First-principles data

Formula & Symmetry & Case & Theory & Remark & Magnetic moment per atom [μB per atom] \\
\hline
RhPt4 & - & slab model of the (110) surface, ~9 Å thick ({210} of the parent cubic lattice), outermost Pt replaced by Co & DFT (PBEsol) & - & 0.7 \\
FeCo2Ni4 & No. 160 & (11-20) surface, 3.7-Å-thick slab & DFT (r2SCAN) & - & 1.5 \\
CoRuCu10 & No. 8 & - & hybrid DFT (HSE06) & - & 0.3 \\
ErNi3Si2 & No. 191 & - & DFT (r2SCAN) & - & 0.6 \\
PdCo2NiGe2 & No. 156 & - & EV93 & - & 0.2 \\
CsVI3 & No. 194 & - & hybrid DFT (HSE06) & not the ground state & 0.6 \\
EuRhSi3 & No. 107 & (100) surface, 8.3-Å-thick slab & DFT (PBEsol) & - & 1.4 \\
BaY2NiO5 & No. 71 & (100) surface, 5.6-Å-thick slab & DFT (r2SCAN) & not the ground state; doubtful: two programs disagree under PBEsol & 0.2 \\
FeCu8 & No. 139 & (110) surface, 10.7-Å-thick slab & DFT (r2SCAN) & not the ground state & 0.4 \\
YNpSb2 & No. 123 & (110) surface, 6.1-Å-thick slab & PBEsol+SOC & - & 0.9 \\
KMnVF6 & No. 149 & (11-20) surface, 8.2-Å-thick slab & DFT (PBEsol) & - & 0.8 \\
NaErO2 & No. 166 & - & DFT (PBEsol) & - & 0.8 \\
NiO & No. 139 & - & LAK & - & 1.0 \\
K3ReH6 & No. 225 & (110) surface, 9.0-Å-thick slab & optB88-vdW & - & 0.1 \\
Cs2AuMnBr6 & No. 139 & (100) surface, 15.4-Å-thick slab & DFT (r2SCAN) & - & 0.4 \\
Ca2MnO4 & - & slab model of the (010) surface, thickness: approx. 14 Å, indexing: ordered cell, substitution: Mg for outermost Ca & DFT (LDA) & - & 0.4 \\